Calculated properties

Crystal	Space group	System	Functional	Result
AuS₂I	C222₁	-	PET-OMat-S+D3(BJ) (machine-learned potential)	volume 28.1 Å³/atom
La₂YAg	I4/mmm	-	PET-OMat-S (machine-learned potential)	volume 31.0 Å³/atom
Ta₄W₅	I4/mmm	-	PBEsol	volume 16.4 Å³/atom
BaPbTa2S6	P4/mmm	-	PBEsol	volume 22.0 Å³/atom
PuNTe	P4/nmm	(001) biaxial strain, ε∥ = +3%, ε⊥ = 0	HSE06	net magnetic moment 1.13 μB/atom
Sr₂MgTe₃	P-3m1	-	PET-OMAD-S (machine-learned potential)	lowest optical phonon at the zone centre (negative if imaginary) 63.04 cm⁻¹
MoCo₂Ti	I4/mmm	-	PBEsol	density of states within about 0.2 eV of the Fermi level 1.118 states/eV per atom; mean Fermi velocity 3.360 10⁵ m/s
K₂CaPbI₆	Fm-3m	in the unit cell of K₂CaPbBr₆	HSE06	mean distance to the nearest neighbour 3.125 Å; mean distance from the I site to its 2 nearest neighbours 2.912 Å